Calculated properties

[r2SCAN] NiAl (Pm-3m), Fe substituting for Ni at the (110) antiphase boundary, displacement vector 1/2[1-11], after lateral displacement from the ideal structure: magnetic moment of the iron atom on the lattice site closest to the fault = 2.06 μB, m_Fe away from the fault (bulk-like site) = 1.46 μB